| Compound | Space group | Theory | Result |
|---|---|---|---|
| Na15Sn4 | I-43d | DFT (r2SCAN) | interband imaginary permittivity ε″ at 0.5 eV 12; interband imaginary permittivity ε″ at 0.75 eV 5.8; interband imaginary permittivity ε″ at 1 eV 12; interband imaginary permittivity ε″ at 1.25 eV 18; interband imaginary permittivity ε″ at 1.5 eV 24; interband imaginary permittivity ε″ at 2 eV 16 |
| Hf5NbIn2 | I4/mmm | DFT (r2SCAN) | interband imaginary permittivity ε″ at 0.5 eV 46; interband imaginary permittivity ε″ at 0.75 eV 29; interband imaginary permittivity ε″ at 1 eV 30; interband imaginary permittivity ε″ at 1.25 eV 29; interband imaginary permittivity ε″ at 1.5 eV 27; interband imaginary permittivity ε″ at 2 eV 24 |
| Ca3RhC4 | C2/m | DFT (r2SCAN) | interband imaginary permittivity ε″ at 3 eV 11; interband imaginary permittivity ε″ at 5 eV 2.9 |
| SrMgCu | Immm | DFT (r2SCAN) | interband imaginary permittivity ε″ at 3 eV 4.7; interband imaginary permittivity ε″ at 5 eV 2.5 |
| PdAu6Al2 | C2/m | DFT (r2SCAN) | interband imaginary permittivity ε″ at 3 eV 9.1; interband imaginary permittivity ε″ at 5 eV 5.4 |
| Sc3IrGa3Sn2 | P-62m | DFT (r2SCAN) | interband imaginary permittivity ε″ at 3 eV 21; interband imaginary permittivity ε″ at 5 eV 9.7 |
| CoTeSe2 | P21/m | r2SCAN+rVV10 | interband imaginary permittivity ε″ at 3 eV 12; interband imaginary permittivity ε″ at 5 eV 5.2 |
| Sc4C | P-3m1 | DFT (r2SCAN) | interband imaginary permittivity ε″ at 0.5 eV 19; interband imaginary permittivity ε″ at 0.75 eV 15; interband imaginary permittivity ε″ at 1 eV 15; interband imaginary permittivity ε″ at 1.25 eV 14; interband imaginary permittivity ε″ at 1.5 eV 16; interband imaginary permittivity ε″ at 2 eV 14 |
| IrTe2 | C2/m | DFT (r2SCAN) | interband imaginary permittivity ε″ at 3 eV 20; interband imaginary permittivity ε″ at 5 eV 8.7 |
| Ti3Cr8Al | R3m | DFT (r2SCAN) | interband imaginary permittivity ε″ at 3 eV 20; interband imaginary permittivity ε″ at 5 eV 11 |
| Zr2NiSi3 | Fmmm | DFT (r2SCAN) | interband imaginary permittivity ε″ at 3 eV 18; interband imaginary permittivity ε″ at 5 eV 13 |
| AgSbSe2 | Cm | r2SCAN+rVV10 | interband imaginary permittivity ε″ at 3 eV 7.6; interband imaginary permittivity ε″ at 5 eV 11 |